Computed values

Crystal  System  Method  Remark  ΔG‡ at 25 °C (maximum rise in G from the reactants or any prior minimum) [kJ mol⁻¹]  per-bond log10 TST rate (rate in s⁻¹) for 1 M etchant at T = 25 °C
aqueous cleavage of the Si-Si bond of Si(SiH3)(CH3)(OH)-SiH3 (a cluster model of silicon with carbon) by OH⁻  3 additional explicit water molecules, 1 M etchant, associative mechanism  ωB97M-V/C-PCM//B3LYP-D4  this method missed its lab check; B3LYP-D4 and ωB97M-V disagree, so the saddle may be misplaced  52.8  3.5